Computed values

formula, method, remark, edge-diffusion jump rate per path along the base of the step at 25 °C [s⁻¹], edge-diffusion jump rate per path along the base of the step at 100 °C [s⁻¹], edge-diffusion jump rate per path along the base of the step at 250 °C [s⁻¹], edge-diffusion jump rate per path along the base of the step at 400 °C [s⁻¹]
a single Sb adatom at a B step (with a triangular microfacet) of Au(111), transition-state theory on PBEsol with r²SCAN+rVV10's prefactor, the same calculation in r2SCAN+rVV10 missed its lab check on barriers, 29000, 1e+06, 5.9e+07, 5.6e+08